DFT results

the aqueous cleavage of the Si-N bond of Si(NH2)2-NH in the ring Si(NH2)2NH(SiH2NH) (a cluster model of silicon nitride) by acid hydrolysis with H3O⁺, 3 further explicit waters, etchant at 1 mol/L, associative path / PBE0-D3(BJ)/SMD//B3LYP-D4 (remark: this method missed its lab check; probably overstates the barrier, as another protonated group would leave first; ωB97M-V's Si-N barriers are far below those from measured etch rates) / activation free energy at 25 °C (largest rise from the reactants or any earlier minimum) 18.8 kJ/mol / per-bond log10 TST rate (rate in s⁻¹) for 1 M etchant at T = 25 °C 9.5
initially bare W(110), after adsorbing 7.1 O per nm², 0.85 nm² cell / r2SCAN+rVV10 / mean QTAIM (Bader) atomic charge in the starting surface, surface W subsequently bonded to 1 added O -0.07 e / avg. Bader partial charge, surface W carrying 1 added O, after modification 0.37 e / mean d(W–W) of intact back bonds, pre-modification, surface W receiving 1 added O 2.717 Å / mean d(W–W) of intact back bonds, post-modification, surface W with 1 added O 2.725 Å
hexafluorobutadiene adsorbed on β-Si3N4(0001) with 6.0 OH and 6.0 NH per nm², coverage 0.67 per nm², intact / r2SCAN+rVV10 (remark: the surface is metastable, as it has a lower form) / net Bader charge of the adsorbate -0.02 e / adsorption-induced vacuum level shift -0.16 eV
Ta(CH$_{3}$)$_{2}$(ads) → Ta(CH$_{3}$)(ads) + CH$_{3}$(ads) on ε-TaN(10$\bar{1}$1) (N termination) / rev-vdW-DF2 / stretched Ta-C bond length in the TS geometry (bond breaking) 2.88 Å / ν$_{imag}$ of the transition state (magnitude, slab frozen) 21 cm⁻¹ / net Bader charge of the adsorbate at the transition state 0.32 e / ZPE correction to E$_{a}$,fwd -0.07 eV
(2×1) Si(100) with one fluorine atom chemisorbed on each atom of the surface dimers, etch step (*Si)2(*SiF)SiF + NH3(g) → (*Si)2(*SiF)Si(NH2) + HF(g) (NH3 replacing F), 1.18 nm² cell / HSE06-D3(BJ)//r2SCAN+rVV10 with a ωB97M-V cluster correction (remark: r2SCAN+rVV10 missed its lab check on barriers) / activation energy E$_{a}$ with respect to the adsorbed reactant state 0.63 eV / energy of the transition state with respect to the infinitely separated reactants 0.07 eV / reverse barrier height (from an intermediate state) 0.39 eV / overall reaction barrier, taken as the greatest climb from any state to a later one on the energy profile including desorption 1.07 eV
OSG network (SiCOH) of composition Si$_{27}$C$_{18}$O$_{45}$H$_{54}$ with 1.5 silicon atoms per CH3 group, one CO2 molecule, at one cell's lowest site, centred 2.6 Å from the nearest atom of the undisturbed glass, closest contact O to H 2.51 Å, at rest / r2SCAN+rVV10 (remark: the glass is a bond-switching model) / rigid-host harmonic frequency ω of guest mode 7 (in descending order of frequency) 90 cm⁻¹ / rigid-host harmonic frequency ω of guest mode 8 (in descending order of frequency) 80 cm⁻¹ / rigid-host harmonic frequency ω of guest mode 9 (in descending order of frequency) 60 cm⁻¹
Ne + Al system (two neutral atoms in free space), lowest electronic state found, relative to the separate atoms / scalar-relativistic PBE0 (remark: not checked against measurements; the basis may hold a barely bound electron too tightly) / potential energy of interaction with the atoms 0.125 Å apart 6872.1 eV
H interstitial in an amorphous Ga-Zn mixed oxide (Ga:Zn = 2:1 by moles of metal), mean over sites / DFT-HSE06 (remark: a learned potential made the glass; not checked against measurements; leaves out levels buried in the valence band, so may be too shallow; some of its traps are shallow in r2SCAN, and may ionise in a larger cell) / filled Kohn-Sham defect level relative to the conduction band minimum (charge -1, as a hydroxyl beside two trapped electrons) -1.70 eV
Al$_{3}$Ta (I4/mmm), 0.2 at.% excess Ta, D022 structure / r2SCAN + dilute-defect thermodynamics (remark: this method missed its lab check on diffusion in compounds; a lower path may exist) / effective E$_{a}$ of diffusion by the Ta vacancy mechanism at 300 °C, basal plane, sum of formation and migration energies 6.97 eV / in-plane (⟂ c) effective diffusion activation energy at 300 °C, divacancy mechanism, including formation and migration terms 6.21 eV
O-site N in amorphous In-Ga mixed oxide ([In]:[Ga] = 1:5), at an O site originally bonded to Ga at 1.82 Å, Ga at 1.85 Å, In at 2.13 Å, Fermi level at the conduction band minimum, against ½N2 and ½O2 / DFT-HSE06 (remark: a learned potential made the glass; not checked against measurements, and a related check on crystals missed; one site in one model) / defect formation energy, q = +1 6.23 eV / defect formation energy, q = -1 3.60 eV
nitrogen vacancy near the Al$_{2}$O$_{3}$/GaN(0001) interface, 4.1 Å into the GaN from interface 1, the Ga face, (0001), of GaN against Al2O3, at a site bonded to 4 Ga / TASK (remark: one site in one model; the same calculation in HSE06 missed its lab check) / spacing of the (q/q−1) and (q+1/q) charge transition levels, U_eff = ε(q/q−1) − ε(q+1/q), at q = +2 -0.17 eV / spacing of the (q/q−1) and (q+1/q) charge transition levels, U_eff = ε(q/q−1) − ε(q+1/q), at q = +1 2.66 eV / spacing of the (q/q−1) and (q+1/q) charge transition levels, U_eff = ε(q/q−1) − ε(q+1/q), at q = 0 0.04 eV
cubic Y2O3 (Ia-3), Si on Y's site, charge +1, C2 symmetry, local vibrational mode: the 2nd highest of 4 / HSE06 at r2SCAN's lattice (remark: its lab check passed, but had no case like this) / harmonic frequency ω 773 cm⁻¹
AlMe3 adsorbed on bare Ge(100), with buckled dimers (p(2×2)), coverage 0.78 per nm², intact / rev-vdW-DF2//r2SCAN+rVV10 (remark: the same calculation in r2SCAN+rVV10 missed its lab check; counts from the monomer, though the vapour can be largely dimers; at best metastable, as a reacted form is lower in r2SCAN+rVV10) / electronic adsorption energy ΔE$_{ads}$, exothermic negative -0.58 eV
HfO$_{2}$ (Pca2$_{1}$), lanthanum substitutional on hafnium (La$_\text{Hf}$) / DFT-HSE06 (remark: the carriers may be the host's own; a charge may not be stable; not checked against measurements) / highest stable charge state 1 e
NiSi (Pnma), free-standing 2.34 nm thick (010) film, 14 atomic layers, 300 K, current along [001] / PBEsol on rescaled r2SCAN geometries (remark: not checked against measurements) / ballistic conductance per unit width for a Fermi level shift of -0.2 eV 11.8 G₀/nm / ballistic conductance per unit width for a Fermi level shift of -0.1 eV 12.4 G₀/nm / ballistic conductance per unit width for a Fermi level shift of +0.1 eV 12.6 G₀/nm / ballistic conductance per unit width for a Fermi level shift of +0.2 eV 13.7 G₀/nm
amorphous InGaZnO4 (cooled at 270 K/ps), Ga atom (neighbours O at 1.83, 1.85 and 1.86 Å; H at 1.64 Å; nearest metal Zn at 2.83 Å; 1.64 Å from the defect) at an O vacancy holding two H (charge 0; as two H on metals; the missing O was bonded to 2 In, 1 Ga and 1 Zn; nearest metals Ga at 1.8 Å, In at 2.2 Å, In at 2.3 Å, Zn at 2.3 Å and In at 3.6 Å) / LAK ΔSCF on r2SCAN geometries (remark: not checked against measurements; a learned potential made the glass) / Ga 2p chemical shift in binding energy, referenced to the average of all Ga sites in the defect-free film 0.13 eV
ScAl$_{7}$N$_{8}$ (Cm), boron interstitial (B$_\text{i}$), an ordered alloy / r2SCAN with HSE06 band edges (remark: a lower state may be missing; an unsure finite-size correction; such peaks were too low in GaN) / vertical emission energy for radiative electron capture by the +3 state 2.05 eV
the gas-phase oxidative addition MoCp2 + SiH2Cl2 → Mo(SiH2Cl)Cp2Cl / ωB97M-V//ωB97X-D3(BJ) (remark: this method missed its lab check on transition metals' reaction enthalpies) / reaction enthalpy ΔH$_{r}$ (298 K) -125.1 kJ/mol / Gibbs free energy of reaction at 100 °C and 1 bar -48.1 kJ/mol / Gibbs free energy of reaction at 200 °C and 1 bar -27.6 kJ/mol / Gibbs free energy of reaction at 300 °C and 1 bar -7.3 kJ/mol / Gibbs free energy of reaction at 400 °C and 1 bar 12.9 kJ/mol
reaction of the F⁻ anion with GeCl$_{3}$–OGeH$_{3}$ (model compound for GeO$_{2}$) that cleaves the Ge–O linkage in water, 3 further explicit waters, etchant at 1 mol/L, associative path / LC-ωPBE-D3(BJ)/SMD//B3LYP-D4 (remark: this method missed its lab check) / free energy of the pre-reaction complex with respect to the isolated reactants at 25 °C 43.9 kJ/mol / relative free energy ΔG of the adduct IM1 at 25 °C (separated reactants taken as zero) 4.3 kJ/mol / Gibbs free energy change ΔG on going from the separated reactants to the second TS (Ge–O bond formation) at 25 °C 22.8 kJ/mol / free energy of intermediate 2 (an adduct) with respect to the isolated reactants at 25 °C 10.6 kJ/mol / TS3 Gibbs energy vs. free reactants (3 H transfers, 25 °C) 29.4 kJ/mol / ΔG(INT3, adduct) vs. separated reactants at 25 °C 5.6 kJ/mol
Zr$_{4}$Al$_{3}$ (P6/mmm), Zr_Al antisite paired with an Al interstitial, lowest such form found / RPBE + dilute-defect thermodynamics with r2SCAN vibrations (remark: not checked against measurements) / base-10 logarithm of the equilibrium number of defects per lattice site at 400 °C in the stoichiometric compound -30.3 / base-10 logarithm of the equilibrium number of defects per lattice site at 400 °C in off-stoichiometric material with 0.2 at.% excess aluminum -33.3 / base-10 logarithm of the equilibrium number of defects per lattice site at 400 °C in off-stoichiometric material with 0.2 at.% excess zirconium -27.3
fluorinated α-phase Al$_{2}$O$_{3}$(0001) with 15.3 F per square nanometre, ligand transfer F* + SiCl4 → Cl* + SiFCl3, which hands Cl to a top Al atom (originally bonded to 3 O and 3 F; already with 1 Cl in place of as many F), 1.37 nm² cell / r2SCAN+rVV10 / zero-point energy contribution to the activation energy from the adsorbed state -0.02 eV / ZPE correction to E$_{TS}$ (referenced to separated reactants) -0.01 eV / ΔZPE of adsorption before reaction 0.01 eV
Si(001)–SiO$_{2}$ interface model 2, O vacancy (charge 0; 0.2 Å into the amorphous SiO2 from the interface; nearest its centre are Si at 1.3 Å, Si at 1.4 Å and O at 2.3 Å) in a stack / PBEsol on HSE06 geometries (remark: atoms' shifts narrowly missed their lab check; one small model of the interface) / initial-state contribution to the defect-induced Si 2p binding-energy shift ΔE$_{B}$ of an individual atom 3.3 Å from the defect center (algebraically higher of 2 distinct shifts at that distance) 0.17 eV / defect-induced initial-state Si 2p CLS of a single atom at 3.4 Å from the centre of the defect 0.09 eV / defect-induced initial-state O 1s CLS of a single atom at 3.7 Å from the centre of the defect -0.03 eV / defect-induced Si 2p BE shift without final-state effects (mean of 2 atoms 3.8 Å from the defect center) 0.02 eV / initial-state O 1s core-electron binding energy shift (ΔCEBE) induced by the defect on one atom lying 4.0 Å from its centre, the lower in value of 2 classes at that radius -0.08 eV / defect-induced O 1s XPS binding energy shift in the initial-state approximation, averaged over the 2 atoms forming the higher-valued of 2 sets located 4.0 Å from the center of the defect -0.01 eV
gaseous Ti(vinyl)4⁻, doublet, anion of: tetravinyltitanium / ωB97X-D3(BJ) / Ti–C distance (center to ligand) 2.147 Å / smallest C–Ti–C bond angle 104 degrees / maximum C–Ti–C valence angle 113 degrees
O-deficient site (V_O) with added N close to the a-HfO$_{2}$/a-InGaZn$_{4}$O$_{7}$ interface, 0.9 Å into the amorphous InGaZn4O7 from interface 2 / TASK (remark: one site in one model; a metastable level in HSE06; the glass itself may hold the carrier; the same calculation in HSE06 missed its lab check) / (0/-1) charge transition level above the VBM of amorphous InGaZn$_{4}$O$_{7}$ 0.83 eV